clean Co(0001), WCl5 adsorbed, 0.84 nm² cell, gas at 10 Pa
functional: transition-state theory on r2SCAN+rVV10
remark: its electronic state is in doubt
log10 of the equilibrium fractional coverage by the intact molecule at 250 °C, ignoring reactions: 0.0

methylated amorphous SiO2 (a model of SiOCH), with 2.8 Si-CH3 and 1.4 OH per nm², acetone adsorbed, 1.45 nm² cell, gas at 10 Pa
functional: transition-state theory on r2SCAN+rVV10
remark: not checked against measurements; one patch of a glass that a learned potential made; the slab may have a lower form
log10 of the equilibrium fractional coverage by the intact molecule at 250 °C, ignoring reactions: -5.4

clean Mo(110), bis(diethylamino)silane adsorbed, 1.12 nm² cell, gas at 10 Pa
functional: transition-state theory on optB88-vdW//r2SCAN+rVV10
remark: not checked against measurements; crowded by its periodic images
log10 of the equilibrium fractional coverage by the intact molecule at 250 °C, ignoring reactions: 0.0

a-HfO2 with an OH site density of 6.7 sites/nm², methylsilane adsorbed, 1.19 nm² cell, gas at 10 Pa
functional: transition-state theory on rev-vdW-DF2//r2SCAN+rVV10
remark: not checked against measurements; one patch of a glass that a learned potential made
log10 of the equilibrium fractional coverage by the intact molecule at 250 °C, ignoring reactions: -7.4

amorphous Si3N4 with 4.3 NH2 and 4.3 NH per nm², hexafluoroacetylacetone (enol) adsorbed, 1.16 nm² cell, gas at 10 Pa
functional: transition-state theory on r2SCAN+rVV10
remark: not checked against measurements; one patch of a glass that a learned potential made; the slab has a lower form
log10 of the equilibrium fractional coverage by the intact molecule at 250 °C, ignoring reactions: -6.6

clean Cu(111), pyrrole adsorbed, 0.88 nm² cell, gas at 10 Pa
functional: transition-state theory on rev-vdW-DF2//r2SCAN+rVV10
remark: this method missed its lab check on desorption
log10 of the equilibrium fractional coverage by the intact molecule at 250 °C, ignoring reactions: -6.3

a-TiO2 with an OH site density of 4.1 sites/nm², H2 adsorbed on a full inhibitor layer of acetic acid (bound by AcOH + OH* → C2H3O2* + H2O; 4.1 per nm²), 1.46 nm² cell, gas at 10 Pa
functional: transition-state theory on r2SCAN+rVV10
remark: this method missed its lab check on layers' densities and losses; one patch of a glass that a learned potential made
log10 of the equilibrium fractional coverage by the intact molecule at 250 °C, ignoring reactions: -7.8

bare Ru(0001), HfCl4 adsorbed on a full inhibitor layer of pyridine (bound by pyridine → pyridine*; 2.5 per nm²), 1.57 nm² cell, gas at 10 Pa
functional: transition-state theory on rev-vdW-DF2//r2SCAN+rVV10
remark: not checked against measurements; the inhibitors move aside, over an unknown barrier; with estimated vibrations
log10 of the equilibrium fractional coverage by the intact molecule at 250 °C, ignoring reactions: -4.5

F-terminated amorphous Al2O3 (7.2 F nm⁻²), tricarbonyl(trimethylenemethane)ruthenium adsorbed, 1.11 nm² cell, gas at 10 Pa
functional: transition-state theory on rev-vdW-DF2//r2SCAN+rVV10
remark: not checked against measurements; one patch of a glass that a learned potential made; the slab has a lower form
log10 of the equilibrium fractional coverage by the intact molecule at 250 °C, ignoring reactions: -5.4

clean W(110), HfCl4 adsorbed on a full inhibitor layer of acetic acid (bound by AcOH → C2H3O2* + ½ H2; 7.4 per nm²), 1.48 nm² cell, gas at 10 Pa
functional: transition-state theory on r2SCAN+rVV10
remark: not checked against measurements; with estimated vibrations
log10 of the equilibrium fractional coverage by the intact molecule at 250 °C, ignoring reactions: -4.9

TiN(111) surface with a full O monolayer at bulk-continuation N sites, one in three O present as O-H, RuO4 adsorbed, 0.93 nm² cell, gas at 10 Pa
functional: transition-state theory on r2SCAN+rVV10
remark: not checked against measurements; includes a rearrangement of the surface
log10 of the equilibrium fractional coverage by the intact molecule at 250 °C, ignoring reactions: 0.0

AlN(0001), with NH2 on three in four of the top Al atoms and NH3 on the rest, carrying the product of N-H* + Mo(NtBu)2(NMe2)2 → N-Mo(NtBu)2(NMe2)* + HNMe2, H2 adsorbed, 1.00 nm² cell, gas at 10 Pa
functional: transition-state theory on HSE06-D3(BJ)//r2SCAN+rVV10
remark: not checked against measurements; the polar slab has an unscreened field; the precursor's own reaction is doubtful
log10 of the equilibrium fractional coverage by the intact molecule at 250 °C, ignoring reactions: -6.3

model native oxide of Cu: Cu2O(100), bridging OH coverage 5.6 per nm², HfCl4 adsorbed on a full inhibitor layer of acetylacetone (enol) (bound by Hacac + OH* → C5H7O2* + H2O; 2.8 per nm²), 1.43 nm² cell, gas at 10 Pa
functional: transition-state theory on HSE06-D3(BJ)//r2SCAN+rVV10
remark: not checked against measurements; with estimated vibrations
log10 of the equilibrium fractional coverage by the intact molecule at 250 °C, ignoring reactions: -9.2